DFT results

| crystal | symmetry | case | theory | remark | formation energy [eV] |
|---|---|---|---|---|---|
| Ba3ZrTi2O9 | Amm2, orthorhombic | neutral vacancy on the Ba sublattice (V(Ba)) (site 1 of 2), 30-atom simulation cell, with respect to the elemental phases | MS2 | doubtful: it includes the strain energy of another functional's geometry | 9.21 |
| ordered Hg0.5Zn0.5S0.5Se0.5 | R3m, rhombohedral | neutral vacancy on the Se sublattice (V(Se)), 28-atom simulation cell, with respect to the elemental phases | PBE | - | 1.75 |
| ordered Cd0.5Zn0.5SnO3 | R3, rhombohedral | neutral Zn-on-Cd antisite defect (Zn(Cd)), 40-atom simulation cell, with respect to the elemental phases | MACE-MPA-0+D3(BJ) (machine-learned potential) | - | -0.24 |
| K2SbNbO6 | Pm, monoclinic | neutral vacancy on the O sublattice (V(O)) (site 5 of 5), 30-atom simulation cell, with respect to the elemental phases | PBEsol | - | 3.12 |
| Ga3Al3As5Sb | P3m1 | neutral Ga vacancy (next to 3 As and 1 Sb), 48-atom cell, from the pure elements | PET-OMat-S (machine-learned potential) | - | 2.44 |
| MgZn5S3Te3 | Pm | neutral Zn-on-Te antisite (site 1 of 3), 24-atom cell, from the pure elements | PBEsol | - | 3.09 |
| Al6PAs5 | P3m1, trigonal | neutral vacancy on the Al sublattice (V(Al)) (site 1 of 6), 36-atom simulation cell, with respect to the elemental phases | LAK | doubtful: it includes the strain energy of another functional's geometry | 4.49 |
| MgInAlO4 | R3m, rhombohedral | neutral Al-on-In antisite defect (Al(In)), 28-atom simulation cell, with respect to the elemental phases | SevenNet-0 (machine-learned potential) | - | -2.73 |
| TiPtPd2Si4 | Pm, monoclinic | neutral Si-on-Pt antisite defect (Si(Pt)), 32-atom simulation cell, with respect to the elemental phases | PET-MAD-S 1.6 (machine-learned potential) | - | 2.10 |
| Si2GeN4 | P1, triclinic | neutral vacancy on the Si sublattice (V(Si)) (site 8 of 8), 28-atom simulation cell, with respect to the elemental phases | PET-OMat-S (machine-learned potential) | - | 11.45 |
| ordered Ta0.5Nb0.5P | Imm2, orthorhombic | neutral Ta-on-Nb antisite defect (Ta(Nb)), 36-atom simulation cell, with respect to the elemental phases | rev-vdW-DF2 | doubtful: it includes the strain energy of another functional's geometry | 0.08 |
| ordered Sn0.2Si0.8C | R3m, rhombohedral | neutral Cu at an interstitial site (Cu(i)), 30-atom simulation cell, with respect to the elemental phases | PBE | - | 5.18 |
| fcc Au | - | neutral H at an interstitial site (H(i)), 27-atom simulation cell, with respect to the elemental phases | PET-OMat-S (machine-learned potential) | - | 0.66 |
| ordered Ga0.2Al0.8P | I-4, tetragonal | neutral vacancy on the Al sublattice (V(Al)), 30-atom simulation cell, with respect to the elemental phases | PET-OMat-S (machine-learned potential) | - | 5.16 |
| χ-WCo3 | - | neutral B at an interstitial site (B(i)), W-rich case, periodic cell with 24 atoms | PBEsol | - | 0.88 |
| ordered KBr0.5Cl0.5 | P4/mmm, tetragonal | neutral Li at an interstitial site (Li(i)), 32-atom simulation cell, with respect to the elemental phases | PBEsol | doubtful | 1.46 |
| 4Ha-NbSe2 | - | neutral vacancy on the Se sublattice (V(Se)) (site 1 of 4), Se-rich case, periodic cell with 36 atoms | r2SCAN+D3(BJ) | - | 2.46 |
| Al2O3 | R-3, rhombohedral | neutral vacancy on the Al sublattice (V(Al)) (site 3 of 3), Al-rich case, periodic cell with 40 atoms | RPBE | doubtful: it includes the strain energy of another functional's geometry | 10.42 |
| Li3N | P6/mmm | neutral Li vacancy (2-fold site), 32-atom cell, N-rich | r2SCAN | doubtful: it includes the strain energy of another functional's geometry | 2.15 |
| Ta2Nb4C3 | C2/m, monoclinic | neutral Ta-on-Nb antisite defect (Ta(Nb)) (site 1 of 2), 27-atom simulation cell, with respect to the elemental phases | r2SCAN | doubtful: it includes the strain energy of another functional's geometry | -0.26 |
| Mg2Zn5O7 | R3m | neutral Zn vacancy (site 3 of 5), 42-atom cell, from the pure elements | r2SCAN | - | 6.09 |
| Ga3AlAs4 | Amm2 | neutral As-on-Ga antisite (site 2 of 2), 32-atom cell, from the pure elements | PBE | doubtful: it includes the strain energy of another functional's geometry | 2.08 |
| ReAg2Cl6 | R-3 | neutral Ag-on-Re antisite, 36-atom cell, from the pure elements | rVV10 | not the ground state | 1.29 |
| ScN | Fm-3m, cubic | neutral interstitial N (N(i)), N-rich case, periodic cell with 32 atoms | WC | doubtful: it includes the strain energy of another functional's geometry | 4.13 |